Calculated properties

r²SCAN+rVV10 shifted to the HSE06 gap gives C12H14N2O3S (P-1) a refractive index at 589 nm in a direction 23° from the a axis of 1.57, a n at 589 nm along the indicatrix axis 38° from the crystallographic c axis of 1.81 and an index of refraction at 43° to the b-axis for a wavelength of 589 nm of 1.93.
r²SCAN+rVV10 shifted to the HSE06 gap predicts that TlAgBiCl6 (C2) has a refractive index at 589 nm in a direction 39° from the a axis of 1.29, a RI at 589 nm (along b) of 1.74 and a n at 589 nm along the indicatrix axis 35° from the crystallographic c axis of 1.85.
r²SCAN shifted to the HSE06 gap gives Na3LiTh2S6 (C2/m) a refractive index n for 589 nm light polarised normal to (001) of 2.22, a RI at 589 nm (along b) of 2.34 and a n (E ∥ a, λ = 589 nm) of 2.35.
Experiment gives SrAl2O4 (P21) a refractive index of 1.649 (at 589 nm, least principal value). r²SCAN shifted to the HSE06 gap gives SrAl2O4 (Ama2) a n (E ∥ a, λ = 589 nm) of 1.64, a RI at 589 nm (along b) of 1.65 and a n_c(589 nm) of 1.64.
r²SCAN shifted to the HSE06 gap gives Ca2AlTaO6 (#12) a RI at 589 nm (along b) of 2.00, a refractive index at 589 nm in a direction 21° from the a axis of 2.00 and a n at 589 nm along the indicatrix axis 14° from the crystallographic c axis of 2.02.
r²SCAN shifted to the HSE06 gap predicts that CdIn2F8 (#12) has a RI at 589 nm (along b) of 1.50, a n at 589 nm along the indicatrix axis 25° from the crystallographic c axis of 1.51 and a refractive index at 589 nm in a direction 12° from the a axis of 1.53.
r²SCAN+rVV10 shifted to the HSE06 gap gives C4H12BrP (P63mc) a n_⊥c (λ = 589 nm) of 1.60 and a n_c(589 nm) of 1.59.
r²SCAN+rVV10 shifted to the HSE06 gap predicts that K2AgAs (#63) has a n (E ∥ a, λ = 589 nm) of 2.67, a RI at 589 nm (along b) of 3.34 and a n_c(589 nm) of 3.60.
r²SCAN shifted to the HSE06 gap gives Ta2Rh2GaSb (I-42d) a n_⊥c (λ = 589 nm) of 5.25 and a n_c(589 nm) of 5.49.
r²SCAN+rVV10 shifted to the HSE06 gap gives Ba2CaSnTe4 (#10) a n (E ∥ a, λ = 589 nm) of 3.13, a refractive index n for 589 nm light polarised normal to (001) of 3.22 and a RI at 589 nm (along b) of 3.28.
r²SCAN+U shifted to the HSE06 gap predicts that La7Mo7O30 (#148) has a n_⊥c (λ = 589 nm) of 2.21 and a n_c(589 nm) of 2.45.
r²SCAN+rVV10 shifted to the HSE06 gap predicts that C12H12Eu2O16 (#2) has an index of refraction at 42° to the b-axis for a wavelength of 589 nm of 1.60, a refractive index at 589 nm in a direction 35° from the a axis of 1.76 and a n at 589 nm along the indicatrix axis 4° from the crystallographic c axis of 1.84.
r²SCAN+U+rVV10 shifted to the HSE06 gap predicts that TlCoFe2Br8 (#1) has a n at 589 nm along the indicatrix axis 36° from the crystallographic c axis of 2.13, an index of refraction at 45° to the b-axis for a wavelength of 589 nm of 2.16 and a refractive index at 589 nm in a direction 13° from the a axis of 2.17.
r²SCAN shifted to the HSE06 gap gives CuSe3Br (Pmna) a n (E ∥ a, λ = 589 nm) of 3.20, a RI at 589 nm (along b) of 2.51 and a n_c(589 nm) of 3.05.
r²SCAN+rVV10 shifted to the HSE06 gap gives BaSr5As4 (C2/m) a n (E ∥ a, λ = 589 nm) of 3.06, a n_c(589 nm) of 3.10 and a RI at 589 nm (along b) of 3.59.
r²SCAN shifted to the HSE06 gap gives Pb2CrO4(TeO3) (#14) a refractive index n for 589 nm light polarised nearly normal to the b–c plane of 2.28, a RI at 589 nm (along b) of 2.31 and a n at 589 nm along the indicatrix axis 9° from the crystallographic c axis of 2.33.